DFT results

Formula	Symmetry	System	Functional	Result
Mo2Co	I4/mcm	-2.25% uniaxial strain along [110]	BLYP	density of states within about 0.2 eV of the Fermi level 1.125 states/eV per atom
tetragonal MgY$_{2}$Se$_{4}$	I$\bar{4}$	lattice fixed to that of MgIn$_{2}$Se$_{4}$	DFT (PBEsol)	elastic constant C11 41.66 GPa; elastic constant C12 42.44 GPa; elastic constant C13 40.68 GPa; elastic constant C33 37.49 GPa; elastic constant C44 9.46 GPa
orthorhombic ZrPbTe$_{4}$	Cmc2$_{1}$	at 1.5 GPa	r2SCAN+rVV10	lattice constant a 4.066 Å; lattice constant b 15.98 Å; lattice constant c 11.57 Å; density 7.148 g/cm³; mean distance to the nearest neighbour 2.872 Å; mean distance from the Pb site to its 4 nearest neighbours 2.973 Å
Zn7Se6Te	R3m	-	r2SCAN meta-GGA	volume 23.5 Å³/atom